| compound | symmetry | system | method | result |
|---|---|---|---|---|
| LaY2Ag6Al6 | Fmmm | - | PET-OMat-S (machine-learned potential) | volume per atom 21 Å³/atom |
| LaPt₅Sb | P-1 | - | r²SCAN | D(E) averaged from about 0.4 eV below to about 0.4 eV above EF 0.507 states/eV per atom |
| MnTe | I-4m2 | point defect Bi_Te, 1 out of 16 | GGA-PBEsol | unit-cell edge length a 4.362 Å; lattice constant c 6.076 Å; average distance from the impurity site to the 4 nearest atoms 2.728 Å; atomic volume change ΔΩ/Ω0 0.006 % |
| PtNi2Cu3 | R-3m | - | MACE-MPA-0 (machine-learned potential) | volume per atom 12 Å³/atom |